| compound | space group | theory | remark | ΔH_f [eV per atom] | measured |
|---|---|---|---|---|---|
| Sn₄S₇Se | R3m | DFT (PBE) | - | -0.4 | - |
| KRbH2 | P4/mmm | PET-OMat-S (machine-learned potential) | - | -0.1 | - |
| GaInScN₃ | C2/c | DFT (PBE) | - | -0.4 | - |
| ZnSnO2 | P4/nmm | RPBE | doubtful: it includes the strain energy of another functional's geometry | -1.0 | - |
| Al₈Cu₂PtRu | C222 | DFT (PBEsol) | doubtful: it includes the strain energy of another functional's geometry | -0.4 | - |
| PbSiBi₂ | R3m | DFT (PBE) | doubtful: it includes the strain energy of another functional's geometry | 0.3 | - |
| rock-salt hafnium nitride | - | TPSS | - | -1.8 | formation enthalpy -88.2 kcal/mol (B1, 298 K) |
| HfSiC2 | R3m | DFT (PBE) | - | 0.0 | - |
| NiGe | F-43m | SCAN | doubtful: it includes the strain energy of another functional's geometry | 0.3 | - |
| diiron phosphide (Fe₂P) | P6̄2m | SevenNet-l3i5 (machine-learned potential) | - | -0.5 | formation enthalpy -160.3 kJ/mol, or -0.5538 eV/atom (298 K, relative to white phosphorus) |
| MoTiSi | F4̄3m | MACE-MPA-0 (machine-learned potential) | - | 0.3 | - |
| Ir₄ScY | F4̄3m | optB88-vdW | - | -0.8 | - |
| In4GaP3Sb2 | R3m | PET-MAD-S 1.6 (machine-learned potential) | - | -0.2 | - |
| Hf₃GeO₈ | P4̄m2 | r2SCAN meta-GGA | - | -3.2 | - |
| MgScSe2I | P2/m | DFT (PBEsol) | - | -1.1 | - |
| HfCaAs₂ | R3̄m | rev-vdW-DF2 | - | -1.2 | - |